According to PBEsol, Fe on Ru's site in RuAl (space group Pm-3m) has a m_loc(Fe defect), sign relative to the total moment of the cell of 2.26 μ_B.